Simulation summary

We ran r2SCAN meta-GGA on Ca3Sc4O8(11-23) surface (R-3m, rhombohedral) and found that its E_surf is 1.09 J/m^2. We ran r2SCAN meta-GGA on Hf8O15(101) surface (Imm2, orthorhombic) and found that its E_surf is 1.30 J/m^2. When MnNi4Ga3(0001) surface (R-3m, rhombohedral) is calculated with r2SCAN meta-GGA, the E_surf is 1.53 J/m^2. We ran r2SCAN meta-GGA on Ni3Be2Si(11-20) surface (P-3m1, trigonal) (spin-unpolarized) and found that its E_surf is 1.96 J/m^2. We ran r2SCAN meta-GGA on the (110) surface of Cs4GaAlSb4 (Pnma) and found that its E_surf is 0.25 J/m^2. We ran r2SCAN meta-GGA on the (110) surface of MgPd2Ag (I4/mmm) and found that its E_surf is 1.41 J/m^2. We ran DFT (PBEsol) on Sc2Hg2O(211) surface (Fd-3m, cubic) and found that its E_surf is 0.98 J/m^2. We ran r2SCAN meta-GGA on CuGaGeSiAs2P2(021) surface (P1, triclinic) and found that its E_surf is 0.90 J/m^2.